{"formula": "CH₃CH₂OH adsorbate on Ir(111) with an existing adlayer of 1.9 C5H4Me per nm²", "case": "in-plane cell area 1.61 nm²", "xc": "rev-vdW-DF2", "remark": "this method missed its lab check on clean surfaces", "adsorbate binding energy (negative = attractive) [eV]": -0.62}
{"formula": "O₂ on C₂H₅-precovered Ru(0001) (4.9 C₂H₅/nm²)", "case": "in-plane cell area 1.02 nm²", "xc": "r²SCAN+rVV10//rev-vdW-DF2", "remark": "the same calculation in rev-vdW-DF2 missed its lab check on clean surfaces; an adsorbed state may be short-lived; the layer has a lower arrangement that the search missed; the search may have missed a lower arrangement of the layer", "adsorbate binding energy (negative = attractive) [eV]": -1.14}
{"formula": "atomic F adsorbed on Si-terminated tetragonal MoSi2(112) precovered with 16.9 F per nm²", "case": "1.24 nm² cell", "xc": "rev-vdW-DF2", "remark": "this method missed its lab check on clean surfaces; the surface itself rearranges; the layer has a lower arrangement that the search missed; may include a further rebuilding of the surface", "adsorbate binding energy (negative = attractive) [eV]": -4.52, "shift in adsorption energy vs. the clean surface (positive if weaker) [eV]": 1.09}
{"formula": "CH₃I on the Si/Ti-terminated C54 TiSi₂(131) surface (a < b < c setting)", "xc": "optB88-vdW//rev-vdW-DF2", "remark": "the same calculation in rev-vdW-DF2 missed its lab check", "adsorbate binding energy (negative = attractive) [eV]": -1.13, "reaction energy to form it from the gases CH₄, HI and H₂ [eV]": -0.50}
{"formula": "MeOH adsorbed on bare zinc-blende ZnS(110)", "case": "coverage 0.82 × 10¹⁴ cm⁻², molecular state", "xc": "rev-vdW-DF2//r²SCAN+rVV10", "remark": "the same calculation in r2SCAN+rVV10 missed its lab check", "electronic adsorption energy ΔE_ads, exothermic negative [eV]": -0.89}
{"formula": "MoCp2Cl2 adsorbed on Mo(110) precovered with 11.4 Si per nm²", "case": "in-plane cell area 1.75 nm²", "xc": "optB88-vdW//rev-vdW-DF2", "remark": "the same calculation in rev-vdW-DF2 missed its lab check on clean surfaces; the surface itself rearranges", "adsorbate binding energy (negative = attractive) [eV]": -1.25}
{"formula": "SiH₂Cl₂ adsorbed on Si-terminated IrSi(011) (b < a < c) precovered with 10.2 F nm⁻²", "case": "in-plane cell area 1.57 nm²", "xc": "optB88-vdW//rev-vdW-DF2", "remark": "the same calculation in rev-vdW-DF2 missed its lab check on clean surfaces; the surface itself rearranges; the layer rearranges into a lower form than its reference; an adsorbed state may be short-lived; it may split as it lands; the layer has a lower arrangement that the search missed; the search may have missed a lower arrangement of the layer; may include a further rebuilding of the surface", "adsorbate binding energy (negative = attractive) [eV]": -0.19}
{"formula": "CH4 adsorbed on Co/Si-terminated CoSi(100) precovered with 6.8 CH3 per nm²", "case": "1.17 nm² cell", "xc": "r²SCAN+rVV10//rev-vdW-DF2", "remark": "the same calculation in rev-vdW-DF2 missed its lab check on clean surfaces; the slab's lower magnetic state isn't used", "adsorbate binding energy (negative = attractive) [eV]": -0.21, "shift in adsorption energy vs. the clean surface (positive if weaker) [eV]": 0.09}
{"formula": "BF₃ adsorbed on fluorinated anatase TiO₂(101), with 5.2 terminal F and 5.2 bridging F per nm²", "case": "coverage 0.86 × 10¹⁴ cm⁻², molecular state", "xc": "HSE06-D3//r²SCAN+rVV10", "remark": "not checked against measurements", "electronic adsorption energy ΔE_ads, exothermic negative [eV]": -0.24}
{"formula": "C2H4 adsorbed on bare Ni(111)", "case": "coverage 1.20 per nm², intact", "xc": "r²SCAN+rVV10", "remark": "this method missed its lab check", "electronic adsorption energy ΔE_ads, exothermic negative [eV]": -1.29}
{"formula": "TiI₄ adsorbed on Al-terminated Al₃Ti(110) precovered with 17.1 H per nm²", "case": "in-plane cell area 1.4 nm²", "xc": "r²SCAN+rVV10//rev-vdW-DF2", "remark": "the same calculation in rev-vdW-DF2 missed its lab check on clean surfaces; the surface itself rearranges; the layer rearranges into a higher form than its reference, and a lower one may exist; an adsorbed state may be short-lived; it may split as it lands; the search may have missed a lower arrangement of the layer", "adsorbate binding energy (negative = attractive) [eV]": -1.41}